DFT (PBEsol) gives Cs2CdS2O6 [R-3m] (remark: doubtful) a hole mass (harmonic mean over directions) of 5.309 m_e.
DFT (r2SCAN) gives ordered PbHf0.5Zr0.5O3 [P4/mmm] (remark: doubtful) a hole mass (harmonic mean over directions) of 1.587 m_e.